Computed values

SG4 predicts that cesium silver bismuth chloride (Cs2AgBiCl6) (space group No. 87) (remark: doubtful: it includes the strain energy of another functional's geometry) has a formation energy per atom of -1.30 eV/atom.
rVV10 gives Au2Cl3F (space group No. 5) a volume of 23.1 Å3/atom.
r²SCAN gives a (100) slab of NiNa2RbO2 (space group No. 139) (4.6 Å thick film) an E_vac − E_VBM of 1.71 eV.
HSE predicts that substitutional Mg on the Si site in titanium disilicide (TiSi2) (space group No. 153) (1/18 substitution) has a DOS near E_F (about ±0.4 eV) of 0.359 states/eV per atom.